Calculated properties

formula  space group  case  functional  result
Ti$_{3}$MoRe$_{2}$(100) surface  Cmmm, orthorhombic  -  r²SCAN  surface energy σ 2.61 J m-2
TaFePd$_{6}$(101) surface  P4/mmm, tetragonal  -  r²SCAN  surface energy σ 2.00 J m-2
LaSeS  P2$_{1}$/c, monoclinic  La self-interstitial (La$_\text{i}$)  the study of a defect (r2SCAN, against HSE06's band edges)  E$_{f}$(defect) at E$_{F}$ = (E$_{V}$ + E$_{C}$)/2 for the most favorable chemical potentials 6.99 eV; interstitial E$_{f}$ at E$_{F}$ = E$_{g}$/2 (elemental chemical potential) 1.43 eV
Pb4Sn11TaTe16  Cm  -  r2SCAN+rVV10  G 21 GPa; Young's modulus 52 GPa
ScInO3  R-3  carriers: holes  HSE06 with spin-orbit coupling where it matters, at 300 K  density of states effective mass of holes calculated with the HSE06 hybrid functional 9.15 m₀
K2NiF4-type C2S  -  -  r2SCAN+U, at the ground state's structure  estimated energy of the trivalent cerium 5d state below the bottom of the conduction band 0.54 eV
Sm3GaC  Pnma  (011) surface  r²SCAN  vacuum work function 3.04 eV
Sr$_{2}$Ga$_{2}$O$_{5}$  Ima2, orthorhombic  -  r2SCAN+rVV10  G 58 GPa; Young's modulus 153 GPa